We ran PBE+D3(BJ) on WMoSe2Te2 (P-6m2) (-0.5% biaxial strain in the (0001) plane) (remark: doubtful) and found that its mean electronic relative permittivity is 16.74 and its long-wavelength refractive index (mean over directions) is 4.091. When VW2NbS8 (Pmm2) is calculated with PBE+D3(BJ), the density of states within about 0.4 eV of the Fermi level is 0.308 states/eV per atom and the spin polarisation near the Fermi level is -14.15 %.